{"formula": "low-density amorphous InGaZnO₄ (4.75 g/cm³)", "case": "O atom (bonded to 2 In and 1 Ga at 1.82 to 2.11 Å) (the lower in coupling of 2 such), melt-quench model no. 5, without defects", "xc": "LAK on r2SCAN geometries", "remark": "such values missed their lab check; a learned potential made the glass", "¹⁷O NMR quadrupolar coupling parameter C_Q [MHz]": 3.46}